zero-bias MIM junction of FE Hf0.5Zr0.5O2(001) (Pca2_1) with W(110) on both sides, sharp-interface monodomain model, 10 cation planes, ordered alloy supercell, W (bcc, Im-3m) strained to the film's in-plane cell, cubic fluorite reference for P
functional: PBEsol with a finer k-mesh on r2SCAN+rVV10 geometries
remark: the same calculation in r2SCAN+rVV10 missed its lab check; includes any change in the interface's bonding
change in the interfacial barrier EC − EF on ferroelectric switching (P away from minus toward the electrode): -0.32 eV